Simulation summary

strontium lanthanum copper silicide (SrLaCu2Si2) (space group P-3m1, no. 164), (0001)-oriented surface, terminated by half a layer of Sr, with CuSi beneath by DFT-r2SCAN -> WF 1.69 eV
gold vanadium sulfide (AuV2S4) (space group Imm2, no. 44), (031)-oriented surface, V-terminated, with S and Au beneath by DFT-r2SCAN -> WF 5.22 eV
LaIr4B4 (space group P42/n), (130) surface, ending in B over B and Ir by DFT-r2SCAN -> WF 4.44 eV
Ti3Ni4Zn (space group R-3m), (01-12) surface, ending in half a plane of Ni over Ni and 2 Ti by DFT-r2SCAN -> WF 4.03 eV
intermetallic Co5Pt7 (001) (space group Cm, no. 8), CoPt2-terminated, with Co2Pt beneath by DFT-r2SCAN -> WF 5.15 eV
barium nickel germanide (BaNi2Ge) (space group Pmmn, no. 59), (011)-oriented surface, Ba-terminated, with Ni beneath by DFT-r2SCAN -> WF 2.59 eV
bismuth ruthenium oxide (BiRu2O6) (space group P-31m, no. 162), (10-11)-oriented surface, O-terminated, with O and Ru beneath by DFT-r2SCAN -> WF 5.71 eV
La-123 (001) (space group Pmmm, no. 47), Ba-terminated, with O beneath by DFT-r2SCAN -> WF 2.06 eV
zirconium iron phosphide (ZrFe4P2) (space group P42/mnm, no. 136), (110)-oriented surface, Zr2P2-terminated, with 2 Fe beneath by DFT-r2SCAN -> WF 3.79 eV
Y2Ir5B4 (space group Fmmm), (010) surface, ending in 2 B over 4 Ir by DFT-r2SCAN -> WF 5.15 eV
intermetallic BaPd3Sn2 (11-21) (space group P6mm, no. 183), Pd2Sn2-terminated, with Ba beneath by DFT-r2SCAN -> WF 3.68 eV
intermetallic UCo (100) (space group I213, no. 199), Co-terminated, with U beneath by DFT-r2SCAN -> WF 4.14 eV